| crystal | case | method | remark | net Pt growth per cycle (200 °C) [atoms/nm²] | net Pt growth per cycle (300 °C) [atoms/nm²] | net Pt growth per cycle (400 °C) [atoms/nm²] |
|---|---|---|---|---|---|---|
| Pt growth on Pt(111) by thermal ALD, half-cycle A: Pt(CH3)2(CO)2, half-cycle B: CH3CH(CH3)OH | doses: 10 Pa for 2 s then 100 Pa for 10 s, with 5 s purges | a mean-field microkinetic model on optB88-vdW//rev-vdW-DF2 (worse than guessing on published processes) | this model missed its lab check; the model has no sink for the precursor's carbon, so any that stays limits growth; unlimited, CVD-like growth from an endless supply of gas, with solid C favoured | 84 | 6000 | 71000 |